Calculated properties

Calculations on an N atom (in C6H18N3Sn; bonded to 2 C and Sn; one of 3 alike) of the adsorbed product of the step O-H* + Sn(NMe2)4 → O-Sn(NMe2)3* + HNMe2 on amorphous SiO2 surface at a coverage of 4.1 OH per nm² (coverage 0.69 per nm²) with r²SCAN ΔSCF on r²SCAN+rVV10 geometries (remark: its lab check passed, but had no case like this; one small patch, and a learned potential made the glass; the surface is metastable, as it has a lower form; the product may have lower forms) yield a BE(N 1s) relative to E_vac of the surface prior to adsorption (single-line experimental calibration) of 404.00 eV.
Calculations on an N atom (in a molecule with no bond to the surface; bonded to 2 C and Si; accepting an H bond from N) of intact adsorbed SiMe3(NMe2) on amorphous Si3N4 surface with 4.3 NH2 and 4.3 NH groups per nm² (coverage 0.86 per nm²) with r²SCAN ΔSCF on r²SCAN+rVV10 geometries (remark: its lab check passed, but had no case like this; one small patch, and a learned potential made the glass; the surface is metastable, as it has a lower form) yield a BE(N 1s) relative to E_vac of the surface prior to adsorption (single-line experimental calibration) of 403.18 eV, a ΔEB(N 1s) relative to the substrate line of 2.16 eV, an initial-state component of the N 1s binding energy shift with respect to the substrate line of 1.47 eV and a relaxation contribution to the N 1s chemical shift with respect to the substrate peak of 0.69 eV.